According to r²SCAN, MgNa2GeO4 [Pc] has a lattice thermal conductivity along a at 300 K by the Boltzmann equation in r2SCAN of 7.10 W/(m K), a lattice thermal conductivity along b at 300 K by the Boltzmann equation in r2SCAN of 6.23 W/(m K), a lattice thermal conductivity along c at 300 K by the Boltzmann equation in r2SCAN of 8.27 W/(m K), a free path beyond which half of the heat is carried at 300 K by the Boltzmann equation in r2SCAN of 52.7 nm, a mean lattice thermal conductivity with one isotope of each element at 300 K by the Boltzmann equation in r2SCAN of 7.50 W/(m K) and a share of the heat-carrying phonons' scattering that is by four-phonon collisions at 300 K by the Boltzmann equation in r2SCAN of 7.8 %.
At the r²SCAN level, In8Co [I422] shows a bulk modulus of 33 GPa.
According to vdW-DF3-opt2, NbTeSe [P3m1] has a volume of 24.3 Å³ per atom.
According to r2SCAN+U, copper aluminate (CuAl2O4) [I41/amd] has a bulk modulus of 206 GPa.
At the strained cells' stresses (r2SCAN+rVV10) level, cadmium selenide (CdSe) [P3221] shows a longitudinal modulus, as AMSET was given it of 41 GPa.
At the HSE level, Ba6ThO8 [Fm-3m] shows a calculated least direct gap of 4.09 eV and a calculated band gap with spin-orbit coupling of 3.86 eV.
At the r2SCAN+rVV10 level, InRb2Te2 [P21/c] shows an energy of formation of -0.97 eV per atom.
According to r²SCAN, Li2HgSiTe4 [I-42m] has an energy of formation of -0.54 eV per atom.
According to HSE, PdSeS [P212121] has a calculated band gap of 0.81 eV. In experiments on PdSeS (PdS2 type), the band gap is 0.65 eV.
At the r2SCAN+rVV10 level, a (301)-oriented W4ZrO12 surface [I4/mmm] shows a work function of 4.08 eV.
At the r²SCAN level, a (001)-oriented MnMoTa4 surface [P4/mmm] (NM calculation) shows a work function of 3.96 eV.
According to r²SCAN, VNiAs [Pnma] has a net moment of 0.00 μB per atom.